First-principles data

## the reaction Co(Me-amd)2* → Co(Me-amd)* + Me-amd* on Co/Si-terminated CoSi2(110), Me-amd: N,N'-dimethylacetamidinate
r2SCAN+rVV10//rev-vdW-DF2 results
remark: the same calculation in rev-vdW-DF2 missed its lab check; may be bound too weakly, as this method favours another spin; DFT didn't follow the whole path
ETS − EIS, with the adsorbed reactant as initial state: 0.63 eV
transition-state energy relative to the gas-phase reactant: -3.14 eV

## hydroxylated α-Al2O3(1-102), with 4.1 terminal OH and 4.1 bridging OH per nm², gain peak (mostly the O-H stretch of OH bonded to Al) in the infrared difference spectrum (after less before, reacting groups only, field normal to the surface, 20 cm-1 line width) of the step O-H* + HfCl4 → O-HfCl3* + HCl, 1.2 nm² cell
r2SCAN+rVV10 results
remark: not checked against measurements; the product may have lower forms
per-cell gain in infrared absorption intensity, given as that of one equally tall line: 7.1 km/mol

## a single Sb adatom at an A step (with a square microfacet) of Al(111)
DFT-PBEsol results
step attachment energy at the ascending step edge, relative to the terrace (negative if bound to the step): -0.329 eV

## gaseous InMe2(Me-amd), name: (N,N'-dimethylacetamidinato)dimethylindium
binary-encounter-Bethe (BEB) theory on G0W0 levels//ωB97X-D3(BJ) results
remark: not checked against measurements
total EI cross section (8 eV): 0.0296 Å²
total EI cross section (10 eV): 0.661 Å²
total EI cross section (12 eV): 1.80 Å²
total EI cross section (15 eV): 4.52 Å²
total EI cross section (20 eV): 10.4 Å²
total EI cross section (30 eV): 18.9 Å²

## a single Co adatom on α-cristobalite SiO2(101) with 4.9 Cl per nm², unreacted with the surface
r2SCAN+rVV10 results
remark: this method missed its lab check; an atom lies within the surface; rests on an intact structure that is metastable against reacting with the surface
energy released on adsorbing a free atom from vacuum (positive if exothermic): 0.76 eV

## an O vacancy near the interface of amorphous SiO2 on β-Ga2O3(-201), 5.1 Å into the amorphous SiO2 from interface 1, total charge 0, reaction: Si-Si + HF → Si-F + H-Si
HSE06 + transition-state theory with a kT/h prefactor results
remark: one path at one site in one model; an end point may not be fully relaxed; not checked against measurements
log10 kf (kf in s⁻¹, ZPE-corrected) at 125 °C: -2.9
log10 kf (kf in s⁻¹, ZPE-corrected) at 400 °C: 3.8
common logarithm of the zero-point-corrected back-reaction rate in s⁻¹ at 125 °C: -23.5
common logarithm of the zero-point-corrected back-reaction rate in s⁻¹ at 400 °C: -8.4

## perovskite-type BaTiO3 in which zinc replaces 1 of the barium atoms in 8 formula units, stress-free, space group P4mm, pseudocubic axes a ≤ b ≤ c
DFT (LDA) results
remark: not checked against measurements; the cell is polar, so this may be a frozen ferroelectric's response; includes local shifts around the defects
ionic polarization calculated from formal charges: 33.6 μC/cm2

## 2H-MoS2, O at the S position next to Nb at the Mo position, 2H polytype, at the measured lattice, charge -1, Cs symmetry, local vibrational mode: the 4th highest of 4, mostly of atoms other than the defect's O, in a phonon gap
DFT-r2SCAN results
squared amplitude of the normalised mass-weighted eigenvector on a Mo atom 2.06 Å from the defect O, larger of 2 such values: 0.20
fraction of the mode's kinetic energy on a Mo atom 2.06 Å from the defect's O atom (smaller fraction of 2 such atoms): 0.19
kinetic energy fraction of the mode localized on a Nb neighbor at 2.08 Å from the defect O: 0.18